Computed values

Task: estimate the TM result for Hf4Ir3Cu (Pmm2).
Answer: electronic density of states near the Fermi level (within about 0.4 eV) 0.619 states/eV per atom

Task: estimate the HSE06 result for a neutral Ge-on-Te antisite in a sheet of GeRhTe3 (30-atom cell).
Answer: calculated maximum bandgap in the neighbourhood of the Fermi energy 0.814 eV and calculated energy separation between the highest filled and lowest empty states 0.814 eV

Task: estimate the LDA result for an O dopant on an As site (O_As) in chalcopyrite cadmium tin diarsenide (6.25% O doping).
Answer: calculated energy separation between the highest filled and lowest empty states 0.000 eV

Q: What does EAM (force field) give for TiTaW4 (Cmmm)?
A: The lowest Γ-point phonon frequency excluding acoustic modes (imaginary reported as negative) is 111.2 1/cm.